DFT results

| Compound | Symmetry | Functional | Energy separation between the two highest valence bands [eV] |
|---|---|---|---|
| aluminium orthophosphate (AlPO₄) | P6₃mc, No. 186 | r2SCAN | 0.00 |
| UK₂O₂I₄ | C2/m, No. 12 | r2SCAN+rVV10 | 0.01 |
| Ca₃In₂Se₆O₁₈ | R3̄c, No. 167 | r2SCAN | 0.00 |
| ErSmTl₂S₄ | P2/m, No. 10 | r2SCAN+rVV10 | 0.78 |
| C₄H₄N₂O₂ | Pbca, No. 61 | r2SCAN+rVV10 | 0.00 |
| Na2Zn2O3 | P43212 | r2SCAN | 0.00 |
| PaYCa₂O₆ | R3, No. 146 | r2SCAN | 0.03 |
| Ca₆As₂PCl₃ | C2/m, No. 12 | r2SCAN+rVV10 | 0.00 |
| C₁₃H₁₁BF₂N₂O | P1̄, No. 2 | r2SCAN+rVV10 | 0.06 |
| C4H2O4 | P21/m | r2SCAN+rVV10 | 0.00 |
| La₉Sb₁₆Br₃ | P6₃/m, No. 176 | r2SCAN+rVV10 | 0.00 |
| Cu4GeP8 | I41/a | r2SCAN | 0.00 |
| ThLaN₂I | P2₁/m, No. 11 | r2SCAN+rVV10 | 0.16 |
| calcium monoaluminate (CaAl₂O₄) | P6₃, No. 173 | r2SCAN | 0.03 |
| BaNiP₂O₈ | P3̄, No. 147 | r2SCAN+U | 0.00 |
| Ta3SeIBr6 | P3m1 | r2SCAN+rVV10 | 0.00 |
| Pb₃GeBr₆Cl₂ | C2/m, No. 12 | r2SCAN+rVV10 | 0.50 |
| ScY₂Na₃O₆ | C2/m, No. 12 | r2SCAN | 0.00 |
| LiK₂AsS₄ | Fddd, No. 70 | r2SCAN+rVV10 | 0.00 |
| Ba2Sr2Bi2O | I4/mmm | r2SCAN+rVV10 | 0.00 |
| PtBi₂SrO₆ | R3, No. 146 | r2SCAN | 0.42 |
| CeNCl | P4/nmm, No. 129 | r2SCAN | 0.28 |
| Ga4SnS7 | Pmn21 | r2SCAN | 0.00 |
| Y4Si2O7S3 | I41/amd | r2SCAN | 0.00 |
| strontium tellurite (SrTeO₃) | C2, No. 5 | r2SCAN | 0.01 |
| Ba2SrZr2O7 | I4/mmm | r2SCAN | 0.00 |
| C₁₁H₁₂N₄O₈Zn₂ | P1̄, No. 2 | r2SCAN+rVV10 | 0.01 |
| TlRbGeO₃ | P1̄, No. 2 | r2SCAN | 0.26 |
| Al₁₂Bi₂Sr₆O₂₇ | R3, No. 146 | r2SCAN | 0.34 |
| C₁₂H₁₈N₂O₃S | P1̄, No. 2 | r2SCAN+rVV10 | 0.00 |
| terbium orthotantalate (TbTaO₄) | C2/c, No. 15 | r2SCAN | 0.19 |
| AlGaNa₂S₄ | I4̄, No. 82 | r2SCAN | 0.34 |